First-principles data

When tetragonal V₄ZnSi₃ (I4/mmm) is calculated with r2SCAN, the E_form is -0.27 eV/atom.
We ran r2SCAN+rVV10 on tetragonal Cd₂Al₄SnGeAs₈ (P-42m) and found that its computed E_gap is 1.19 eV.
We ran r2SCAN+DMFT at 600 K with a fixed double counting, paramagnetic on tetragonal BaFeCoAs₂ (I-4m2) (double counting: fixed, bands: r2scan, kelvin: 600) and found that its DMFT gap in the paramagnetic phase is 0.0 eV, its DMFT long-time local moment along one axis in the paramagnetic state, maximum over sites is 0.71 μ_B and its largest instantaneous local magnetic moment along one axis from DMFT is 2.04 μ_B.
When In2TeSe2 (I41md) is calculated with r2SCAN+rVV10, the net magnetic moment μ is 0.00 Bohr magnetons per atom.